Computed values

| compound | symmetry | system | method | mean E<sub>surf</sub> [J/m^2] | isotropic part of the mean tensile surface stress [N/m] |
|---|---|---|---|---|---|
| Ag2InGaTe2Se2 | C2 | (11-1) surface, ending in Ag over Se and, on the other side, ending in Te over In | r2SCAN+rVV10 | 0.44 | 0.0 |
| CrMgPd<sub>6</sub>(001) | #123 | top layer MgPd, then 2 Pd and, on the other side, top layer 2 Pd, then CrPd | r²SCAN | 1.57 | 1.9 |
| As<sub>3</sub>La<sub>4</sub>(100) | #220 | top layer a half layer of As, then 2 La | r2SCAN+rVV10 | 1.13 | 0.3 |
| Y4PtGa3 | Imm2 | (001) surface, ending in Y over Ga | r²SCAN | 0.89 | 0.8 |